Compound	Case	Functional	Remark	Result
splitting of IrCl(CO)3* into IrCl(CO)2* and CO* on the (111) face of iridium with preadsorbed oxygen at 7.8 × 10¹⁴ cm⁻²	1.03 nm² of surface per periodic cell	harmonic transition-state theory on rev-vdW-DF2	this method missed its lab check on clean surfaces' barriers; the layer rearranges into a higher form than its reference, and a lower one may exist; may be too fast, as any rise to the separated fragments isn't counted	log10 of the forward rate constant in s⁻¹ at 200 °C 8.6; log10 of the forward rate constant in s⁻¹ at 300 °C 9.3; log10 of the forward rate constant in s⁻¹ at 400 °C 9.8; log10 of the reactive sticking coefficient at 300 °C, neglecting site blocking by the layer 0.0
the reaction CHCCHCCHC* → CHCCHCCH* + C* on Rh(100)	-	harmonic transition-state theory on optB88-vdW//rev-vdW-DF2	the same calculation in rev-vdW-DF2 missed its lab check on barriers; the barrier may be too low, as DFT didn't follow the whole path	log10 of the forward rate constant in s⁻¹ at 200 °C 2.5; log10 of the forward rate constant in s⁻¹ at 300 °C 4.4; log10 of the forward rate constant in s⁻¹ at 400 °C 5.7; log10 of the reverse rate coefficient in s⁻¹ per surface site at 300 °C, for unit coverages of the reacting species 1.9